DFT results

Calculations on trichloro(propyl)silane adsorbed on amorphous HfO2 with 6.7 OH per nm² (1.19 nm² cell, gas at 10 Pa) with transition-state theory on HSE06-D3(BJ)//r2SCAN+rVV10 (remark: not checked against measurements; includes a rearrangement of the surface; one patch of a glass that a learned potential made) yield a log10 of the equilibrium fractional coverage of the molecular (non-dissociated) precursor state at 250 °C, ignoring its reactions of -4.6.
Calculations on MoOCl4 adsorbed on α-cristobalite SiO2(101) with 4.9 Cl per nm² (1.63 nm² cell, gas at 10 Pa) with transition-state theory on ωB97M-V//r2SCAN+rVV10 (remark: not checked against measurements) yield a log10 of the equilibrium fractional coverage of the molecular (non-dissociated) precursor state at 250 °C, ignoring its reactions of -8.5.
Calculations on MoCl5 adsorbed on a full inhibitor layer of octylphosphonic acid (bound by OctPO3H2 → PC8H18O3* + ½ H2; 5.0 per nm²) on pristine TiN(100) (1.78 nm² slab cell, gas phase at 10 Pa) with transition-state theory on optB88-vdW//r2SCAN+rVV10 (remark: not checked against measurements; the adsorbed precursor is ionized, so this holds only at about one per cell; with estimated vibrations) yield a log10 of the equilibrium fractional coverage of the molecular (non-dissociated) precursor state at 400 °C, ignoring its reactions of -5.4.
With transition-state theory on r2SCAN+rVV10, we obtain for WF6 adsorbed on a full inhibitor layer of acetic acid (bound by AcOH → C2H3O2* + ½ H2; 7.4 per nm²) on bare W(110) (1.48 nm² cell, gas at 10 Pa) (remark: not checked against measurements; the adsorbed precursor is ionized, so this holds only at about one per cell; with estimated vibrations) a log10 of the equilibrium fractional coverage of the molecular (non-dissociated) precursor state at 400 °C, ignoring its reactions of -5.1.